rev-vdW-DF2 on r²SCAN+rVV10 geometries run on hydrogenated amorphous silicon-carbon alloy (a-SiC:H) with 42 at.% H (model composition Si40C44H60), reaction Si-C + HBr → Si-Br + H-C of one molecule with one Si-C bond, at one 1.92 Å bond picked as typical, with the attacked Si bonded to 4 C, and the leaving C to 2 H and 2 Si at angles of 103°, 109° and 120° to the bond (remark: not checked against measurements; the glass is a bond-switching model) finished: energy of the molecule beside the bond before it reacts (relative to the free gas and the empty glass) = 3.03 eV
rev-vdW-DF2 on r²SCAN+rVV10 geometries run on Hf2Si2O5N2 in non-crystalline form, reaction Si-N + HCl → Si-Cl + H-N of one molecule with one Si-N bond, at one 1.7 Å bond picked for a low transition state, with the attacked Si bonded to 3 O and 1 N, and the leaving N to 2 Si and 2 Hf at angles of 88°, 121° and 142° to the bond (remark: not checked against measurements; a learned potential made the glass; the search is unsure in glasses with a metal) finished: energy of the molecule beside the bond before it reacts (relative to the free gas and the empty glass) = 0.38 eV
r²SCAN on r²SCAN+rVV10 geometries run on GeO2 in non-crystalline form, reaction Ge-O + HCl → Ge-Cl + H-O of one molecule with one Ge-O bond, at one 1.75 Å bond picked for a low transition state, with the attacked Ge bonded to 4 O, and the leaving O to 2 Ge at an angle of 128° to the bond (remark: not checked against measurements; a learned potential made the glass) finished: energy of the molecule beside the bond before it reacts (relative to the free gas and the empty glass) = -0.25 eV
r²SCAN+rVV10 run on amorphous SiOCN with 11% H (modelled as Si40O40N18C10H14), reaction Si-N + H2S → Si-SH + H-N of one molecule with one Si-N bond, at one 1.81 Å bond picked as typical, with the attacked Si bonded to 2 O and 2 N, and the leaving N to 3 Si at angles of 106° and 127° to the bond (remark: not checked against measurements; the glass is a bond-switching model) finished: energy of the molecule beside the bond before it reacts (relative to the free gas and the empty glass) = -0.40 eV
PBE0-D3(BJ) on r²SCAN+rVV10 geometries run on GeSe2 in non-crystalline form, reaction Se-Se + H2 → Se-H + H-Se of one molecule with one Se-Se bond, at one 2.41 Å bond picked for a low transition state, with the attacked Se bonded to 1 Ge and 1 Se, and the leaving Se to 1 Se and 1 Ge at an angle of 96° to the bond (remark: not checked against measurements; a learned potential made the glass) finished: energy of the molecule beside the bond before it reacts (relative to the free gas and the empty glass) = 0.07 eV
r²SCAN+rVV10 run on amorphous HfSiO4, reaction Si-O + CH3OH → Si-OCH3 + H-O of one molecule with one Si-O bond, at one 1.59 Å bond picked for a low product, with the attacked Si bonded to 4 O, and the leaving O to 1 Si and 1 Hf at an angle of 103° to the bond (remark: not checked against measurements; a learned potential made the glass; other bonds change too; the search is unsure in glasses with a metal) finished: energy of the molecule beside the bond before it reacts (relative to the free gas and the empty glass) = 0.12 eV
r²SCAN on r²SCAN+rVV10 geometries run on Y2Si2O7 in non-crystalline form, reaction Si-O + NH3 → Si-NH2 + H-O of one molecule with one Si-O bond, at one 1.67 Å bond picked as typical, with the attacked Si bonded to 4 O, and the leaving O to 2 Si at an angle of 123° to the bond (remark: not checked against measurements; a learned potential made the glass; other bonds change too; the search is unsure in glasses with a metal) finished: energy of the molecule beside the bond before it reacts (relative to the free gas and the empty glass) = 2.38 eV
PBE0-D3(BJ) on r²SCAN+rVV10 geometries run on As2Se3 in non-crystalline form, reaction As-As + HF → As-F + H-As of one molecule with one As-As bond, at one 2.57 Å bond picked for a low transition state, with the attacked As bonded to 2 Se and 1 As, and the leaving As to 2 Se and 1 As at angles of 93° and 104° to the bond (remark: not checked against measurements; a learned potential made the glass) finished: energy of the molecule beside the bond before it reacts (relative to the free gas and the empty glass) = -0.26 eV
r²SCAN on r²SCAN+rVV10 geometries run on amorphous hydrogenated silicon with 10 at.% hydrogen content (simulated as H12Si108), reaction Si-H + HCl → Si-Cl + H2 of one molecule with one Si-H bond, at one 1.49 Å bond picked for a low transition state, with the attacked Si bonded to H at 1.49, Si at 2.34, Si at 2.36 and Si at 2.37 Å, and the leaving H to 1 Si (remark: not checked against measurements; a learned potential made the glass; some cells of the glass have a lower form) finished: energy of the molecule beside the bond before it reacts (relative to the free gas and the empty glass) = -0.14 eV
PBE0-D3(BJ) on r²SCAN+rVV10 geometries run on amorphous SiO2 of low density, reaction Si-O + HCl → Si-Cl + H-O of one molecule with one Si-O bond, at one 1.64 Å bond picked for a low product, with the attacked Si bonded to 4 O, and the leaving O to 2 Si at an angle of 134° to the bond (remark: not checked against measurements; the glass is a bond-switching model) finished: energy of the molecule beside the bond before it reacts (relative to the free gas and the empty glass) = -0.31 eV
rev-vdW-DF2 on r²SCAN+rVV10 geometries run on a-SiO2 (1 OH per 6 Si, Si36O75H6 supercell), reaction Si-O + CH3OH → Si-OCH3 + H-O of one molecule with one Si-O bond, at one 1.62 Å bond picked as typical, with the attacked Si bonded to 4 O, and the leaving O to 2 Si at an angle of 128° to the bond (remark: not checked against measurements; the glass is a bond-switching model) finished: energy of the molecule beside the bond before it reacts (relative to the free gas and the empty glass) = 0.05 eV
r²SCAN on r²SCAN+rVV10 geometries run on Si52N56H16 supercell representing Si-rich amorphous SiN:H with 13 at% H, reaction Si-H + NH3 → Si-NH2 + H2 of one molecule with one Si-H bond, at one 1.49 Å bond picked for a low transition state, with the attacked Si bonded to 2 H and 2 N, and the leaving H to 1 Si (remark: not checked against measurements; the glass is a bond-switching model) finished: energy of the molecule beside the bond before it reacts (relative to the free gas and the empty glass) = 0.02 eV
PBE0-D3(BJ) on r²SCAN+rVV10 geometries run on carbon-doped oxide (SiCOH) with one CH3 for every three Si (amorphous Si30C10O55H30 model), reaction Si-CH3 + CH3OH → Si-OCH3 + CH4 of one molecule with one Si-CH3 bond, at one 1.84 Å bond picked for a low transition state, with the attacked Si bonded to 3 O and 1 C, and the leaving C to 3 H and 1 Si at angles of 110°, 111° and 112° to the bond (remark: not checked against measurements; the glass is a bond-switching model) finished: energy of the molecule beside the bond before it reacts (relative to the free gas and the empty glass) = -0.50 eV
PBE0-D3(BJ) on r²SCAN+rVV10 geometries run on organosilicate glass (SiCOH) with CH2 as a quarter of its bridges (modelled as Si32C16O48H32), reaction Si-C + CH3OH → Si-OCH3 + H-C of one molecule with one Si-C bond, at one 1.84 Å bond picked for a low product, with the attacked Si bonded to 3 O and 1 C, and the leaving C to 2 H and 2 Si at angles of 106°, 111° and 117° to the bond (remark: not checked against measurements; the glass is a bond-switching model) finished: energy of the molecule beside the bond before it reacts (relative to the free gas and the empty glass) = -0.66 eV
r²SCAN+rVV10 run on Si32P4O74 model of phosphosilicate glass with one phosphorus atom per eight silicon atoms, reaction P=O + HCl → P(Cl)-OH of one molecule with one P=O bond, at one 1.45 Å bond picked as typical, with the attacked P bonded to O at 1.45, O at 1.57, O at 1.58 and O at 1.58 Å, and the double bond's O to 1 P (remark: not checked against measurements; the glass is a bond-switching model) finished: energy of the molecule beside the bond before it reacts (relative to the free gas and the empty glass) = -0.22 eV
rev-vdW-DF2 on r²SCAN+rVV10 geometries run on amorphous SiOₓ with x = 1.5 (modelled as Si44O66), reaction Si-Si + HCl → Si-Cl + H-Si of one molecule with one Si-Si bond, at one 2.37 Å bond picked as typical, with the attacked Si bonded to 3 O and 1 Si, and the leaving Si to 2 O and 2 Si at angles of 99°, 109° and 117° to the bond (remark: not checked against measurements; the glass is a bond-switching model) finished: energy of the molecule beside the bond before it reacts (relative to the free gas and the empty glass) = 0.86 eV
r²SCAN on r²SCAN+rVV10 geometries run on porous organosilicate glass (SiCOH) with a CH3:Si ratio of 2:3 (Si27C18O45H54 model), reaction Si-CH3 + H2S → Si-SH + CH4 of one molecule with one Si-CH3 bond, at one 1.84 Å bond picked for a low transition state, with the attacked Si bonded to 3 O and 1 C, and the leaving C to 3 H and 1 Si at angles of 111°, 111° and 112° to the bond (remark: not checked against measurements; the glass is a bond-switching model) finished: energy of the molecule beside the bond before it reacts (relative to the free gas and the empty glass) = -0.16 eV
r²SCAN on r²SCAN+rVV10 geometries run on Al2SiO5 in non-crystalline form, reaction Al-O + HBr → Al-Br + H-O of one molecule with one Al-O bond, at one 2.09 Å bond picked for a low transition state, with the attacked Al bonded to 5 O, and the leaving O to 1 Si and 2 Al at angles of 92° and 132° to the bond (remark: not checked against measurements; a learned potential made the glass; the search is unsure in glasses with a metal) finished: energy of the molecule beside the bond before it reacts (relative to the free gas and the empty glass) = -0.24 eV
PBE0-D3(BJ) on r²SCAN+rVV10 geometries run on hydrogenated a-SiCN containing 21 atom % H (Si46N32C26H28 supercell), reaction Si-N + H2 → Si-H + H-N of one molecule with one Si-N bond, at one 1.81 Å bond picked as typical, with the attacked Si bonded to 3 N and 1 C, and the leaving N to 3 Si at angles of 113° and 121° to the bond (remark: not checked against measurements; the glass is a bond-switching model; other bonds change too; this glass's gap and easiest reactions may be those of defects) finished: energy of the molecule beside the bond before it reacts (relative to the free gas and the empty glass) = 0.46 eV
rev-vdW-DF2 on r²SCAN+rVV10 geometries run on La2O3 in non-crystalline form, reaction La-O + H2O → La-OH + H-O of one molecule with one La-O bond, at one 2.45 Å bond picked for a low transition state, with the attacked La bonded to 6 O, and the leaving O to 4 La at angles of 91°, 102° and 152° to the bond (remark: not checked against measurements; a learned potential made the glass; other bonds change too; the search is unsure in glasses with a metal) finished: energy of the molecule beside the bond before it reacts (relative to the free gas and the empty glass) = -1.34 eV
r²SCAN on r²SCAN+rVV10 geometries run on non-crystalline silicon oxycarbide containing 9 atom % C but no H (simulation cell Si42C10O64), reaction Si-C + HBr → Si-Br + H-C of one molecule with one Si-C bond, at one 1.89 Å bond picked as typical, with the attacked Si bonded to 2 O and 2 C, and the leaving C to 4 Si at angles of 82°, 112° and 120° to the bond (remark: not checked against measurements; the glass is a bond-switching model) finished: energy of the molecule beside the bond before it reacts (relative to the free gas and the empty glass) = -0.15 eV
PBE0-D3(BJ) on r²SCAN+rVV10 geometries run on WO3 in non-crystalline form, reaction W-O + NH3 → W-NH2 + H-O of one molecule with one W-O bond, at one 1.93 Å bond picked as typical, with the attacked W bonded to 6 O, and the leaving O to 2 W at an angle of 109° to the bond (remark: not checked against measurements; a learned potential made the glass; its cells are open ones, with large voids; the search is unsure in glasses with a metal) finished: energy of the molecule beside the bond before it reacts (relative to the free gas and the empty glass) = -0.76 eV
r²SCAN on r²SCAN+rVV10 geometries run on GeS2 in non-crystalline form, reaction S-S + NH3 → S-NH2 + H-S of one molecule with one S-S bond, at one 2.02 Å bond picked as typical, with the attacked S bonded to 1 S and 1 Ge, and the leaving S to 1 S and 1 Ge at an angle of 105° to the bond (remark: not checked against measurements; a learned potential made the glass) finished: energy of the molecule beside the bond before it reacts (relative to the free gas and the empty glass) = -0.14 eV
r²SCAN on r²SCAN+rVV10 geometries run on amorphous MgSiO3, reaction Si-O + HBr → Si-Br + H-O of one molecule with one Si-O bond, at one 1.64 Å bond picked for a low transition state, with the attacked Si bonded to 4 O, and the leaving O to 1 Si and 2 Mg at angles of 116° and 134° to the bond (remark: not checked against measurements; a learned potential made the glass; other bonds change too; the search is unsure in glasses with a metal) finished: energy of the molecule beside the bond before it reacts (relative to the free gas and the empty glass) = 1.43 eV
r²SCAN on r²SCAN+rVV10 geometries run on fluorinated silica glass (SiOF) at 7 at.% F (simulated as Si36F8O68), reaction Si-F + H2S → Si-SH + HF of one molecule with one Si-F bond, at one 1.58 Å bond picked as typical, with the attacked Si bonded to F at 1.58, O at 1.60, O at 1.60 and O at 1.62 Å, and the leaving F to 1 Si (remark: not checked against measurements; the glass is a bond-switching model) finished: energy of the molecule beside the bond before it reacts (relative to the free gas and the empty glass) = -0.22 eV
r²SCAN on r²SCAN+rVV10 geometries run on Ga2O3 in non-crystalline form, reaction Ga-O + H2 → Ga-H + H-O of one molecule with one Ga-O bond, at one 1.87 Å bond picked as typical, with the attacked Ga bonded to 4 O, and the leaving O to 3 Ga at angles of 111° and 121° to the bond (remark: not checked against measurements; a learned potential made the glass; other bonds change too; the search is unsure in glasses with a metal) finished: energy of the molecule beside the bond before it reacts (relative to the free gas and the empty glass) = 1.12 eV
r²SCAN on r²SCAN+rVV10 geometries run on Si2N2O in non-crystalline form, reaction Si-O + CH3OH → Si-OCH3 + H-O of one molecule with one Si-O bond, at one 1.63 Å bond picked for a low transition state and for a low product, with the attacked Si bonded to 3 O and 1 N, and the leaving O to 2 Si at an angle of 120° to the bond (remark: not checked against measurements; a learned potential made the glass) finished: energy of the molecule beside the bond before it reacts (relative to the free gas and the empty glass) = -0.18 eV
PBE0-D3(BJ) on r²SCAN+rVV10 geometries run on LaAlO3 in non-crystalline form, reaction La-O + H2 → La-H + H-O of one molecule with one La-O bond, at one 2.4 Å bond picked for a low transition state, with the attacked La bonded to 7 O, and the leaving O to 1 Al and 2 La at angles of 102° and 125° to the bond (remark: not checked against measurements; a learned potential made the glass; the search is unsure in glasses with a metal) finished: energy of the molecule beside the bond before it reacts (relative to the free gas and the empty glass) = 0.20 eV
r²SCAN+rVV10 run on TiSi2O6 in non-crystalline form, reaction Ti-O + NH3 → Ti-NH2 + H-O of one molecule with one Ti-O bond, at one 2.18 Å bond picked for a low product, with the attacked Ti bonded to 6 O, and the leaving O to 3 Ti at angles of 92° and 98° to the bond (remark: not checked against measurements; a learned potential made the glass; other bonds change too; the search is unsure in glasses with a metal) finished: energy of the molecule beside the bond before it reacts (relative to the free gas and the empty glass) = -1.02 eV
r²SCAN on r²SCAN+rVV10 geometries run on Nb2O5 in non-crystalline form, reaction Nb-O + H2S → Nb-SH + H-O of one molecule with one Nb-O bond, at one 2.01 Å bond picked as typical, with the attacked Nb bonded to 5 O, and the leaving O to 2 Nb at an angle of 141° to the bond (remark: not checked against measurements; a learned potential made the glass; other bonds change too; the search is unsure in glasses with a metal) finished: energy of the molecule beside the bond before it reacts (relative to the free gas and the empty glass) = 0.36 eV
r²SCAN+rVV10 run on La2Si2O7 in non-crystalline form, reaction Si-O + CH3OH → Si-OCH3 + H-O of one molecule with one Si-O bond, at one 1.63 Å bond picked for a low transition state and for a low product, with the attacked Si bonded to 4 O, and the leaving O to 1 Si and 2 La at angles of 100° and 130° to the bond (remark: not checked against measurements; a learned potential made the glass; other bonds change too; the search is unsure in glasses with a metal; includes a lasting rearrangement of the glass) finished: energy of the molecule beside the bond before it reacts (relative to the free gas and the empty glass) = -0.29 eV
r²SCAN+rVV10 run on amorphous ZrSiO4, reaction Si-O + H2 → Si-H + H-O of one molecule with one Si-O bond, at one 1.67 Å bond picked for a low product, with the attacked Si bonded to 4 O, and the leaving O to 1 Si and 2 Zr at angles of 98° and 105° to the bond (remark: not checked against measurements; a learned potential made the glass; the search is unsure in glasses with a metal) finished: energy of the molecule beside the bond before it reacts (relative to the free gas and the empty glass) = -0.09 eV